First-principles data

HSE06 on r2SCAN geometries run on R3m InGaZnO4 with 25% of the Ga atoms replaced by Sb (3.1×10²¹ cm⁻³), crystal with Ga and Zn in separate layers, periodic array of neutral dopants, at the undoped r2SCAN lattice, site symmetry m, no spin-orbit coupling (remark: not checked against measurements) finished: calculated second-lowest gap impurity band, mean position relative to the valence band maximum = 0.55 eV, calculated minimum energy of the second-lowest defect band within the gap, measured from the valence-band edge = 0.09 eV, calculated maximum energy of the second-lowest defect band in the gap above the VBM = 0.65 eV, occupancy of the second-lowest band of impurity states in the forbidden gap = 100 %, Sb weight of the second-lowest in-gap impurity band = 31 %, share on Sb's neighbours of the second-lowest impurity band in the gap = 46 %
TASK on r2SCAN geometries run on 4H-SiC (P63mc) with Ti on 1.56% of the C sites (7.6×10²⁰ cm⁻³), periodic array of neutral dopants, site beside 4 Si (quasi-cubic), at the undoped r2SCAN lattice, site symmetry m, no spin-orbit coupling (remark: not checked against measurements) finished: calculated second-lowest gap impurity band, mean position relative to the valence band maximum = 1.93 eV, calculated minimum energy of the second-lowest defect band within the gap, measured from the valence-band edge = 1.82 eV, calculated maximum energy of the second-lowest defect band in the gap above the VBM = 2.01 eV, occupancy of the second-lowest band of impurity states in the forbidden gap = 100 %, Ti weight of the second-lowest in-gap impurity band = 49 %, share on Ti's neighbours of the second-lowest impurity band in the gap = 23 %
r2SCAN meta-GGA run on Bi-doped GaN (P63mc, 6.25% of N sites substituted, 2.7×10²¹ cm⁻³), periodic array of neutral dopants, at the undoped r2SCAN lattice, no spin-orbit coupling (remark: not checked against measurements; the doped cell is a semimetal) finished: calculated second-lowest gap impurity band, mean position relative to the valence band maximum = 1.34 eV, calculated minimum energy of the second-lowest defect band within the gap, measured from the valence-band edge = 1.01 eV, calculated maximum energy of the second-lowest defect band in the gap above the VBM = 2.70 eV, occupancy of the second-lowest band of impurity states in the forbidden gap = 100 %, Bi weight of the second-lowest in-gap impurity band = 34 %, share on Bi's neighbours of the second-lowest impurity band in the gap = 22 %